Computed values

With HSE06-D3//r2SCAN+rVV10, we obtain for aniline adsorbed on GaN(10-10), with one NH2 on each top Ga and one H on each top N (coverage 1.01 per nm², intact) (remark: not checked against measurements) an adsorption energy E_ads (negative = exothermic) of -0.78 eV.
Calculations on the reaction I(g) → I(surface) on initially bare Ru(0001), after adsorbing 1.3 I per nm² (0.76 nm² cell) with rev-vdW-DF2//r2SCAN+rVV10 (remark: r2SCAN+rVV10 missed its lab check) yield a mean reaction energy between zero coverage and this coverage of -3.59 eV.
Calculations on the band of the bend of OH bonded to Si (the lower in wavenumber of 2 such; 2 modes per cell) at the reacting site after the step O-H* + SiMe3(NEt2) → O-SiMe2(NEt2)* + CH4 on OH-terminated amorphous SiO2 (4.1 OH nm⁻²) (1.5 nm² cell) with DFT (PBEsol) (remark: not checked against measurements; one small patch, and a learned potential made the glass; the product may have lower forms) yield an infrared intensity per cell for polarization perpendicular to the surface of 41 km/mol.
With optB88-vdW//rev-vdW-DF2, we obtain for the reaction Ni(EtCp)2* → Ni(cyclo[C(CHCH3)CHCHCHCH])(EtCp)* + H* on Ni/Si-terminated NiSi(111) precovered with 2.6 N(CH3)2 per nm² (1.54 nm² cell) (remark: the same calculation in rev-vdW-DF2 missed its lab check on clean surfaces' barriers; any barrier to entering the layer is left out) an apparent activation energy relative to the gas-phase reactant of -0.71 eV.
Calculations on an antipolar o-ZrO2 (001) film (Pbca, freestanding, 6 cation layers thick) (indexed on a 10.1 × 5.3 × 5.1 Å cell, bare, doped with 2 N for O and 1 O vacancy per 53 Å² cell, dopants in the outermost cation layer) with r2SCAN+rVV10 (remark: not checked against measurements; includes a lasting rearrangement of the host) yield a mean bond-vector displacement upon doping in cation plane 1 from the face nearest the dopants of 0.69 Å, a mean bond-vector displacement upon doping in cation plane 2 from the face nearest the dopants of 0.38 Å, a mean bond-vector displacement upon doping in cation plane 3 from the face nearest the dopants of 0.17 Å, a mean bond-vector displacement upon doping in cation plane 4 from the face nearest the dopants of 0.03 Å, a mean bond-vector displacement upon doping in cation plane 5 from the face nearest the dopants of 0.01 Å and a mean bond-vector displacement upon doping in cation plane 6 from the face nearest the dopants of 0.01 Å.
With LC-ωPBE-D3(BJ)/SMD//B3LYP-D4, we obtain for the aqueous cleavage of the Ga-O bond of Ga(OH)2(H2O)-OIn(OH)2(H2O) (a cluster model of an oxide of In, Ga, Zn or Sn, such as IGZO or ITO) by HCl (3 further explicit waters, etchant at 1 mol/L, its parts already together, a path on which the metal first binds the new group) (remark: this method missed its lab check; includes the metal's uptake of water; the metal may hold too few waters; forms with a further bridge, which can be much lower, were left out) a G_rel of the product complex (25 °C, reference: infinitely separated reactants) of -73.1 kJ/mol.
With rev-vdW-DF2, we obtain for Ir(CH2CHCH2)3 on CO/Ir(211) at a precoverage of 7.7 CO/nm² (1.82 nm² cell) a shortest bond from adsorbate Ir to surface Ir of 2.65 Å, a shortest adsorbate-to-substrate C–Ir bond distance of 2.09 Å, a longest intra-adsorbate C-C bond length of 1.48 Å and a maximum Ir-C bond length within the adsorbate of 2.28 Å.
Calculations on S migration by the interstitial mechanism in Ti (space group P63/mmc) (in the slowest direction, along [001]) with r2SCAN + harmonic transition-state theory (remark: not checked against measurements) yield a log10 of the diffusion coefficient in m²/s at 100 °C of -26.4, a log10 of the diffusion coefficient in m²/s at 400 °C of -17.2, a log10 of the diffusion coefficient in m²/s at 800 °C of -12.9, an apparent activation energy of the diffusion coefficient at 400 °C of 1.54 eV and a log₁₀ of the diffusivity prefactor in m²/s at 400 °C of -5.7.
With r2SCAN meta-GGA, we obtain for Zn at the Σ9 (221)[1-10] symmetric tilt boundary in face-centred cubic Rh (1.15 solute atoms per nm²) (remark: this method missed its lab check) a segregation energy at the most favorable segregation site, referenced to the lowest-energy bulk Rh site (negative means segregation is favorable) of -0.10 eV.
With harmonic transition-state theory on optB88-vdW//rev-vdW-DF2, we obtain for the CF2CCHC(CF2)OH* → CF2CCHC(CF2)O* + H* step on the (101) face of Al/Cu-terminated θ-CuAl2 (remark: the same calculation in rev-vdW-DF2 missed its lab check on barriers) a lg(k_fwd/s⁻¹) at 200 °C of 8.8, a lg(k_fwd/s⁻¹) at 300 °C of 9.6, a lg(k_fwd/s⁻¹) at 400 °C of 10.1, a log10 of the backward rate constant in site⁻¹ s⁻¹ at 300 °C and unit coverages of 0.1 and a log₁₀ of the surface reaction probability per collision from the gas phase at 300 °C of 0.0.
Calculations on the second intermediate in the aqueous cleavage of the Si-H bond of SiH(OH)2-H by F⁻ (3 further explicit waters, etchant at 1 mol/L, associative path; at this point: with the bond broken and a new group on the center) with B3LYP-D4/C-PCM yield an internuclear distance of the scissile Si–H bond to the leaving group of 3.494 Å, an interatomic distance between Si and F in the new bond of 1.635 Å and an angle between the newly formed bond and the leaving-group bond of 91 degrees.
Calculations on the removal of one surface atom as Si(g) on Si0.5Ge0.5(100)-p(2×2) buckled dimers + 1.6 O/nm² (adsorbed on the bare surface) (1.23 nm² cell) with r2SCAN+rVV10 (remark: not checked against measurements; a rebuilt layer, which a real surface needn't reach; an upper bound; one random arrangement of the alloy) yield a ΔE_rem (minimum over sites found, any ligands supplied by the surface) of 6.31 eV.